First-principles data

monoclinic VF4 (P2_1/c), ultrathin sheet, layer count 1 by DFT (LDA) (remark: doubtful: it includes the strain energy of another functional's geometry) -> formation enthalpy -2.91 eV atom⁻¹
triclinic Ta6NbSbN8O8 (P1) by SevenNet-l3i5+D3(BJ) (machine-learned potential) -> formation enthalpy -1.68 eV atom⁻¹
Ti6Ni16Ge7 (Fm-3m) by PET-OMat-S (machine-learned potential) -> formation enthalpy -0.49 eV atom⁻¹
rhombohedral ordered Cd0.5Hg0.5Te0.375S0.125Se0.5 (R3m) by PET-OMAD-S (machine-learned potential) -> formation enthalpy -0.31 eV atom⁻¹
orthorhombic MgCd2Pb3O6 (Imm2) by rVV10 -> formation enthalpy -1.27 eV atom⁻¹
cubic MgO (Fm-3m) by revTPSS -> formation enthalpy -2.80 eV atom⁻¹ [experimental value: formation enthalpy = -601.6 kJ/mol (298 K, microcrystal)]
Sc2AlInSi4O14 (C2) by SevenNet-0 (machine-learned potential) -> formation enthalpy -2.88 eV atom⁻¹
Sr3CdIrO6 (R-3c) by DFT-PBE (remark: doubtful: it includes the strain energy of another functional's geometry) -> formation enthalpy -2.08 eV atom⁻¹
monoclinic ordered ReW0.5Mo0.5Te4 (Pm) by DFT-PBEsol (remark: doubtful: it includes the strain energy of another functional's geometry) -> formation enthalpy -0.10 eV atom⁻¹
Heusler TiFe2Sn by DFT-PBEsol -> formation enthalpy -0.37 eV atom⁻¹
trigonal Cs4TlIn3I8 (P-3m1) by DFT-PBE -> formation enthalpy -1.11 eV atom⁻¹
monoclinic ordered Ga0.8Al0.2P0.6Sb0.4 (Cm) by DFT (LDA) -> formation enthalpy -0.28 eV atom⁻¹